Computed values

## Cu2GaAlTe2S2 in C2
r²SCAN results
formation enthalpy: -0.54 eV/atom

## SrGeSe2 in P21/c
r²SCAN results
formation enthalpy: -1.28 eV/atom